Q: What does DD-PBE0 on HSE06 geometries give for Ca_Y–Al_Y in cubic Y₂O₃ (Ia-3, cubic) (charge 0, spin 1/2, on the Y site with 6 O at a mean 2.28 Å and the Y site with 6 O at a mean 2.28 Å, about C1 symmetry, nucleus: Ca with 6 O at 2.33 to 2.55 Å, part of the defect, 2.37 Å from the atom with the most spin) (remark: a lower, rearranged state exists; the isotropic part lacks core polarization)?
A: The isotropic ⁴³Ca hyperfine coupling a is 2.61 MHz and the axial ⁴³Ca hyperfine coupling b (A∥ = a + 2b) is -0.15 MHz.